formula	space group	case	functional	remark	result
Ga2Al2B3As7	R3m	at 5 GPa	BEEF-vdW	-	theoretical smallest direct gap 0.257 eV
Mg3HgZn4Se8	P3m1	biaxially strained by -1% in the (0001) plane	HSE	-	theoretical band gap 1.53 eV
TiAg2Pt	P4/mmm	-	GGA-PBEsol	-	density of states within about 0.2 eV of the Fermi level 1.048 states/eV per atom; mean Fermi velocity 2.913 10⁵ m/s; spin polarisation near the Fermi level 31.65 %; largest spin moment on one atom 0.708 μB
La6CuAgAl6Si4	P-62m	-	GGA-PBEsol	-	formation energy -0.57 eV/atom
ZnLuAlSe4	I-4	pressurized to 2 GPa	HSE	-	theoretical smallest direct gap 2.868 eV; median energy of the optical transitions 5.689 eV
Al5N3As2	C2	-	GGA-PBEsol	-	lowest optical phonon at the zone centre (negative if imaginary) 148.8 cm⁻¹
Ti2TaMoCo12	Fmm2	-	MACE-MPA-0 (machine-learned potential)	-	volume 11.9 Å³/atom
TiGaF6	R-3	-	LDA	-	magnetic moment 0.12 μB/atom
VFe5S8	Pm	biaxially strained by -1.6% in the (001) plane	r²SCAN	-	lattice constant a 8.574 Å; lattice constant b 3.167 Å; lattice constant c 8.838 Å; density 4.572 g/cm³; mean distance to the nearest neighbour 2.193 Å; shortest distance from S to its first shell of neighbours 2.123 Å
BaVAs2O8	C2/m	biaxially strained by +1% in the (001) plane	HSE	-	theoretical band gap 2.79 eV
In4Al2N5Sb	P3m1	-	r2SCAN+rVV10	-	volume 16.2 Å³/atom
La3V2N6	I4/mmm	-	PBEsol+SOC	-	density of states within about 0.4 eV of the Fermi level 0.243 states/eV per atom
Yb4As2O	I4/mmm	-	PBE0	-	onset of strong absorption (10 per μm) 3.227 eV; reflectance at 589 nm 21.93 %; refractive index at 589 nm 2.761; extinction coefficient at 589 nm 0.000; refractive index at 193 nm 2.028; extinction coefficient at 193 nm 1.932
Pb4SSe2Te	P4mm	-	GGA-PBEsol	doubtful: the gap is so narrow that the bands may be inverted	electron effective mass 0.22 m_e
WV3S2Se6	P3m1	in the unit cell of WMo3S2Se6	rev-vdW-DF2	-	density of states within about 0.4 eV of the Fermi level 0.440 states/eV per atom; spin polarisation near the Fermi level -14.82 %; largest spin moment on one atom 0.829 μB
zinc telluride	P63/mmc	-	AM05	-	density of states within about 0.2 eV of the Fermi level 0.289 states/eV per atom; mean Fermi velocity 5.482 10⁵ m/s
Cd4Te2SSe	Cm	-	GGA-PBEsol	-	volume 30.2 Å³/atom
potassium hexafluorozirconate	P-62m	-	GGA-PBEsol	without LO-TO splitting	highest zone-center phonon 483 cm-1
Sn3Sb2Se6	P-31m	-	PET-MAD-S 1.6 (machine-learned potential)	-	shear modulus (Hill average) 20.38 GPa; Young's modulus (Hill average) 52.43 GPa; elastic constant C11 60.51 GPa; elastic constant C12 29.78 GPa; elastic constant C13 27.00 GPa; elastic constant C33 81.12 GPa
AgZnBi	C2/m	biaxially strained by +1.2% in the (010) plane	GGA-PBEsol	-	density of states within about 0.2 eV of the Fermi level 0.222 states/eV per atom; energy relative to the unstrained cell 1.587 meV/atom; mean in-plane stress, positive in tension 0.982 GPa
Fe3Cu2	R-3m	-	EAM (force field)	not the ground state	shear modulus (Hill average) 33.22 GPa; Young's modulus (Hill average) 91.38 GPa; elastic constant C11 204.7 GPa; elastic constant C12 95.98 GPa; elastic constant C13 68.51 GPa; elastic constant C33 226.0 GPa
Li2MgGeTe4	I-4	-	PET-OMat-S (machine-learned potential)	-	elastic constant C44 15.68 GPa; Poisson's ratio (Hill average) 0.305; longitudinal speed of sound in a polycrystal 3.113 km/s; transverse speed of sound in a polycrystal 1.649 km/s; elastic Debye temperature 172.6 K
HfMoSe3Te	Pm	-	r2SCAN+rVV10	-	magnetic moment 0.34 μB/atom
CoIrHf3Si4	Cm	-	r²SCAN	-	density of states within about 0.2 eV of the Fermi level 0.479 states/eV per atom